Q: What does r2SCAN give for an O atom (bonded to 4 Zn; 3.17 Å from the defect) at an O vacancy holding two H (charge +2; as one H on metal and a hydroxyl; the missing O was bonded to 1 Ga and 2 Zn; nearest metals Ga at 1.8 Å, Zn at 1.9 Å, Zn at 2.9 Å, Ga at 3.3 Å and Zn at 3.4 Å) in amorphous In-Ga-Zn oxide (In:Ga:Zn = 1:1:4) (remark: such values missed their lab check; a learned potential made the glass)?
A: The C_Q(¹⁷O) is -2.07 MHz and the electric-field-gradient (EFG) asymmetry η is 0.83.

Q: What does DD-PBE0 give for N on O's site in amorphous In-Ga oxide (In:Ga = 1:5) (at an O site originally bonded to Ga at 1.82 Å, Ga at 1.85 Å, In at 2.13 Å) (remark: a learned potential made the glass; not checked against measurements, and a related check on crystals missed; one site in one model)?
A: The E_CBM - E(+1/-1) is 1.84 eV and the E(+1/-1) - E_VBM is 2.38 eV.